PBE+D3(BJ) gives zinc tin trioxide (ZnSnO3) (C2/m, No. 12) (remark: doubtful: it includes the strain energy of another functional's geometry) a formation energy from the elements of -1.55 eV/atom.

DFT (PBEsol) gives CuCo2 (P-3m1, No. 164) (+1% biaxial strain in the (0001) plane) a net magnetic moment μ of 1.06 Bohr magnetons per atom.

PET-MAD-S 1.6 (machine-learned potential) gives ordered In0.5Ga0.5P0.5Sb0.5 (Pmm2, No. 25) a compression modulus of 55 GPa.

r2SCAN meta-GGA predicts that HfZrO4 (I41/a) has a calculated VBM–CBM gap of 4.85 eV.

PBE+U predicts that BaLaMnO4 (Aem2) has a lattice parameter along the a axis of 5.632 Å, a unit cell dimension b of 5.592 Å and a unit-cell parameter c of 13.19 Å.

DFT (PBEsol) gives Ni2Hf3Si3 (Cmcm, No. 63) (-0.8% biaxial strain in the (010) plane) a DOS within ~0.4 eV of E_F of 0.483 states/eV per atom, a ΔE vs. the undeformed cell of 1.669 meV per atom and a mean in-plane stress σ_∥ (positive = tensile) of -2.256 GPa.

RPBE predicts that HfTi3 (P-6m2) has a volume of 19.2 Å³ per atom.

GLLB-SC gives PtZrS4 (P3m1, No. 156) a directionally averaged hole effective mass (harmonic mean) of 0.976 mₑ.